{"formula": "BaRuF6", "sg": "P-1", "xc": "r2SCAN", "net magnetization [T]": 0.20}
{"formula": "Co2PuCl8", "sg": "P-1", "xc": "r2SCAN+U+rVV10", "net magnetization [T]": 0.19}
{"formula": "Mg₂FeIrO₆ (magnesium iron iridium oxide)", "sg": "R3", "xc": "r2SCAN+U", "net magnetization [T]": 0.34, "Fermi-level spin polarization [%]": 100}
{"formula": "HfTa₂Fe₉ intermetallic", "sg": "R3̄m", "xc": "r2SCAN", "net magnetization [T]": 1.34, "Fermi-level spin polarization [%]": -9}
{"formula": "Zr₉C₄O₂", "sg": "P3̄c1", "xc": "r2SCAN", "net magnetization [T]": 0.048, "Fermi-level spin polarization [%]": -24}
{"formula": "BaBiPtO₆ (barium bismuth platinum oxide)", "sg": "P312", "xc": "r2SCAN", "net magnetization [T]": 0.079, "Fermi-level spin polarization [%]": -100}
{"formula": "TiNbMnCo intermetallic", "sg": "F4̄3m", "xc": "r2SCAN", "net magnetization [T]": 0.24, "Fermi-level spin polarization [%]": 64}
{"formula": "In₂CrVO₆ (indium chromium vanadium oxide)", "sg": "R3", "xc": "r2SCAN+U", "net magnetization [T]": 0.52}
{"formula": "NbI2Cl5", "sg": "I4mm", "xc": "r2SCAN+rVV10", "net magnetization [T]": 0.008, "Fermi-level spin polarization [%]": -31}
{"formula": "Ce₂O₂IBr", "sg": "P4mm", "xc": "r2SCAN+U", "net magnetization [T]": 0.16}
{"formula": "NiRh₅Pt₆ intermetallic", "sg": "Immm", "xc": "r2SCAN", "net magnetization [T]": 0.42, "Fermi-level spin polarization [%]": 1}
{"formula": "Sc₆Sn₂As (scandium tin arsenide)", "sg": "P6̄2m", "xc": "r2SCAN", "net magnetization [T]": 0.26, "Fermi-level spin polarization [%]": -41}